Calculated properties

With r2SCAN with HSE06 band edges, we obtain for Li on Zn's site in Zn2TaN3 in Cmc21 (remark: further charges may be stable) a N_unpaired (q = 0) of 1 and a N_unpaired (q = -1) of 0.00.

With r2SCAN+rVV10 with HSE06 band edges, we obtain for F replacing Se (F_Se) in Ag2BeSe4Sn in I-4 a N_unpaired (q = +1) of 0.00, a N_unpaired (q = 0) of 1 and a N_unpaired (q = -1) of 0.00.

Calculations on Br on Se's site in monoclinic As2Se3 in P21/c (site 4e at 0.13 0.62 0.6) with r2SCAN+rVV10 with HSE06 band edges yield a N_unpaired (q = +1) of 0.00, a N_unpaired (q = 0) of 1 and a N_unpaired (q = -1) of 0.00.

With r2SCAN with HSE06 band edges, we obtain for a missing Al atom (v_Al) in ordered Ga0.25Al0.75N in P-43m a N_unpaired (q = -2) of 1 and a N_unpaired (q = -3) of 0.00.

With r2SCAN+rVV10 with HSE06 band edges, we obtain for a Se self-interstitial (Se_i) in 1T-SSeSn (remark: further charges may be stable) a N_unpaired (q = +4) of 0.00, a N_unpaired (q = +3) of 1, a N_unpaired (q = +2) of 0.00 and a N_unpaired (q = 0) of 0.00.

With r2SCAN with HSE06 band edges, we obtain for Fe on In's site in PrInO3 in Pnma a N_unpaired (q = +2) of 3, a N_unpaired (q = +1) of 4, a N_unpaired (q = 0) of 5 and a N_unpaired (q = -1) of 4.

Calculations on C replacing O (C_O) in ErKO2 in R-3m with r2SCAN with HSE06 band edges (remark: further charges may be stable) yield a N_unpaired (q = +4) of 0.00, a N_unpaired (q = 0) of 2, a N_unpaired (q = -1) of 1 and a N_unpaired (q = -2) of 0.00.

Calculations on Ta replacing W (Ta_W) in monoclinic O3W in P2_1/c (4e (0.03, 0.03, 0.28)) with r2SCAN with HSE06 band edges yield a N_unpaired (q = +2) of 1, a N_unpaired (q = +1) of 0.00 and a N_unpaired (q = -1) of 0.00.

With r2SCAN with HSE06 band edges, we obtain for Al replacing Sn (Al_Sn) in H12K2N6Sn in R-3 a N_unpaired (q = +1) of 0.00, a N_unpaired (q = 0) of 1 and a N_unpaired (q = -1) of 0.00.

With r2SCAN+rVV10 with HSE06 band edges, we obtain for N replacing Se (N_Se) in wurtzite CdSe in P6_3mc (remark: further charges may be stable) a N_unpaired (q = 0) of 1 and a N_unpaired (q = -1) of 0.00.

With r2SCAN with HSE06 band edges, we obtain for interstitial Sr in Sr2GeO4 in Pna21 (remark: further charges may be stable) a N_unpaired (q = +2) of 0.00 and a N_unpaired (q = +1) of 1.

With r2SCAN with HSE06 band edges, we obtain for B replacing Li (B_Li) in ferroelectric LiNbO3 in R3c (remark: further charges may be stable) a N_unpaired (q = +2) of 0.00 and a N_unpaired (q = +1) of 1.